Computed values

According to HSEsol, MgCd2ZnS3Te (space group Pm) (remark: doubtful: it includes the strain energy of another functional's geometry) has an energy of mixing ΔE$_{mix}$ (reference states: Cd$_{3}$ZnS$_{3}$Te and Mg$_{3}$ZnS$_{3}$Te, both in space group Pm) of 5.891 meV atom⁻¹.